Computed values

Sn4AgNiSr2 (space group Amm2, No. 38) by r2SCAN → Sr 4d contribution to N(E_F) in states per eV per Sr atom 0.33, Ni 3d contribution to N(E_F) in states per eV per Ni atom 0.51, Ag 4d contribution to N(E_F) in states per eV per Ag atom 0.084, Sn 5s contribution to N(E_F) in states per eV per Sn atom 0.052, Sn 5p contribution to N(E_F) in states per eV per Sn atom 0.39
CsReO2F4 (space group P-421m) by r2SCAN+rVV10 → electron DOS effective mass 35 m_0, effective conduction band density of states (300 K) 5.2e+21 cm^-3, energy difference between the first and second conduction bands 0.00 eV, density of states effective mass of holes 37 m_0, effective valence band density of states (300 K) 5.7e+21 cm^-3, E(VB) − E(VB−1) 0.00 eV